DFT results

At the r2SCAN+rVV10 level, GaAlTeS (P3m1) shows a volume of 26.1 Å³ per atom.
At the LDA level, TiSeTe (F-43m) shows a density of states within about 0.4 eV of the Fermi level of 0.520 states/eV per atom.
According to r2SCAN, CoCuAl$_{4}$ (R-3m) (on the lattice of PtCuAl4) has a mean distance to the nearest neighbour of 2.471 Å and a mean distance from the Co site to its 8 nearest neighbours of 2.471 Å.
At the r2SCAN+SOC level, Lu$_{2}$SiGeS$_{2}$ (P-4m2) shows a density of states within about 0.4 eV of the Fermi level of 0.248 states/eV per atom and an energy of mixing from LuGeS and LuSiS in the P4/nmm structure of 4.208 meV/atom.
At the r2SCAN level, Rb2Mg2PSb (P4mm) shows a hole mass (harmonic mean over directions) of 0.584 m_e.
At the SevenNet-l3i5 (machine-learned potential) level, KCuCl$_{2}$ (R-3m) (+2% biaxial strain in the (0001) plane) shows a volume of 39.3 Å³ per atom.
At the HSE12s+SOC level, Sc$_{2}$Pt$_{3}$Al (R-3m) shows a density of states within about 0.2 eV of the Fermi level of 0.384 states/eV per atom.
According to r2SCAN, SnPb$_{3}$C$_{2}$Ge$_{2}$ (Pmm2) (+0.8% biaxial strain in the (001) plane) has a lattice constant a of 3.925 Å, a lattice constant b of 4.172 Å, a lattice constant c of 11.92 Å, a density of 7.735 g/cm³, a mean distance to the nearest neighbour of 2.428 Å and a shortest distance from Sn to its first shell of neighbours of 2.282 Å.
According to DD-r2SCANH, CsGaS$_{2}$-mC16 has a calculated band gap of 5.51 eV.
At the HSE06 level, CuInSn (P4$_{2}$/mmc) (on the lattice of AuInSn) shows a calculated band gap of 0.00 eV.
At the PBEsol level, ScMoCr$_{4}$ (F-43m) shows a Poisson's ratio (Hill average) of 0.339, a longitudinal speed of sound in a polycrystal of 6.721 km/s, a transverse speed of sound in a polycrystal of 3.320 km/s and an elastic Debye temperature of 467.6 K.
At the HSE06 level, YAgSSe (R-3m) (remark: doubtful: it includes the strain energy of another functional's geometry) shows an energy relative to the P21 structure of 31.40 meV/atom.
At the r2SCAN+D3(BJ) level, zirconium trisulfide (P2$_{1}$/m) (-2% uniaxial strain along [100]) shows an energy relative to the unstrained cell of 2.960 meV/atom and a uniaxial stress, positive in tension of -2.348 GPa.
According to r2SCAN, V$_{5}$Pt$_{3}$ (P-4m2) has an energy of formation of -0.48 eV per atom.
At the PET-OMat-S (machine-learned potential) level, AuAgIn (F-43m) shows a bulk modulus of 62 GPa.
At the rVV10 level, TaW3Se7Te (P3m1) (remark: without LO-TO splitting) shows a top optical phonon of 280 cm⁻¹.